Simulation summary

## gas-phase oxidative addition Cu(hfac) + SiH2Cl2 → Cu(SiH2Cl)(hfac)Cl, hfac: hexafluoroacetylacetonate
ωB97X-D3(BJ) results
remark: a species has a lower, rearranged form; a species is a high-lying triplet, not what would really form
Hirshfeld (stockholder) charge of copper in the product: 0.59 e